Simulation summary

Crystal, Space group, Case, Theory, Isomeric shift of iridium referred to Ir metal [mm/s]
Ba5Sr3Ir2, Ibam, 193Ir Mössbauer spectrum, r²SCAN, 2.93